With DFT (r2SCAN), we obtain for Sc2CoRu (P4/mmm, tetragonal) a nearest neighbours (Sc–Co) of 2.75 Å and a nearest neighbours (Sc–Ru) of 2.75 Å.
Calculations on TmZnAl (P63/mmc, hexagonal) with DFT (r2SCAN) yield a shear modulus of 60.9 GPa, a Young's modulus of 146 GPa, a Poisson ratio of 0.20, a density of 7.34 g/cm³, a hydrostatic bulk modulus of 77.3 GPa and a universal anisotropy index of 0.55.
With DFT (r2SCAN), we obtain for Mn2Pt8Zn (C2/m, monoclinic) a states at Fermi level with spin-orbit coupling of 0.68 per eV per atom and a cohesive energy with spin-orbit coupling of 4.87 eV/atom.
Calculations on KPuBr5 (C2/c, monoclinic) with r²SCAN+U yield an electrons per atom (filled shells, K 3p) of 6.0, a band centre from the valence band top (filled shells, K 3p) of -12.21 eV, an electrons per atom (filled shells, Pu 6d) of 2.3, an electrons per atom (filled shells, Pu 5f) of 4.9, a band centre from the valence band top (filled shells, Pu 5f) of -1.87 eV and an electrons per atom (filled shells, Br 4p) of 5.3.
With DFT (r2SCAN), we obtain for Mg2Zn4Ga3 (P-1, triclinic) a states at the Fermi level of 0.27 per eV per atom.
Calculations on Pt3Si2 (Cmcm, orthorhombic) with DFT (r2SCAN) yield a states at Fermi level with spin-orbit coupling of 0.31 per eV per atom and a cohesive energy with spin-orbit coupling of 5.58 eV/atom.
With r²SCAN+rVV10, we obtain for K2CaCdSb2 (P-4m2, tetragonal) a mean Bader charge (K) of 0.76 e, a mean Bader charge (Ca) of 1.35 e, a mean Bader charge (Cd) of 0.09 e and a mean Bader charge (Sb) of -1.48 e.
Calculations on Y5Ge6 (Cmmm, orthorhombic) with DFT (r2SCAN) yield a states at the Fermi level per eV per atom of its element (Y 4d) of 0.51, a states at the Fermi level per eV per atom of its element (Ge 4s) of 0.027 and a states at the Fermi level per eV per atom of its element (Ge 4p) of 0.21.
With hybrid DFT (HSE06), we obtain for Ba2UPuO6 (I4/m, tetragonal) a computed least direct gap of 2.49 eV.
With r²SCAN shifted to the HSE06 gap, we obtain for NaMg3AlMo5O20 (P-1) a refractive index at long wavelengths of 1.92, an electronic permittivity of 3.70, a refractive index at 589 nm of 1.97, a birefringence at long wavelengths of 0.029, a birefringence at 589 nm of 0.032 and a Abbe number of 30.
Calculations on SrAg(SeO3)2 (C2/c, monoclinic) with DFT (r2SCAN) yield a bulk over shear modulus of 2.59, a longitudinal sound speed of 3.94 km/s, a transverse sound speed of 1.99 km/s, a mean sound speed of 2.23 km/s, a Debye temperature of 261 K and a minimum lattice thermal conductivity of 0.68 W/(m K).
With DFT (r2SCAN), we obtain for NaBiCr2O8 (I-4m2, tetragonal) a hole mass (in the ab plane) of 4.5 m_e and a hole mass (along c) of 9.7 m_e.